{"formula": "polar orthorhombic (Pca21) HfO2 with La on 6.25% of the cation sites and H on 3.12% of the anion sites", "case": "stress-free, one quasi-random Hf30La2O62H2 cell", "xc": "r2SCAN+rVV10", "effective coordination number of La": 7.0, "mean bond length of La [Å]": 2.366, "effective coordination number of Hf": 6.7, "mean bond length of Hf [Å]": 2.130, "effective coordination number of O": 3.4, "mean bond length of O [Å]": 2.136}
{"formula": "antipolar o-HfO2 (Pbca) with 6.25% of cation sites occupied by La and 6.25% by Nb", "case": "clamped to the polar phase's (001) plane at -2% biaxial strain, in its own lowest orientation, one quasi-random Hf28La2Nb2O64 cell", "xc": "r2SCAN+rVV10", "effective coordination number of La": 6.9, "mean bond length of La [Å]": 2.370, "effective coordination number of Hf": 6.8, "mean bond length of Hf [Å]": 2.136, "effective coordination number of Nb": 6.6, "mean bond length of Nb [Å]": 2.053}
{"formula": "La/H co-substituted tetragonal Hf0.5Zr0.5O2 of space group P42/nmc, with La on 3.12% of cation sites and H on 1.56% of anion sites", "case": "stress-free, one quasi-random Zr16Hf15LaO63H cell", "xc": "r2SCAN+rVV10", "effective coordination number of La": 7.6, "mean bond length of La [Å]": 2.372, "effective coordination number of Hf": 6.5, "mean bond length of Hf [Å]": 2.135, "effective coordination number of Zr": 6.6, "mean bond length of Zr [Å]": 2.149}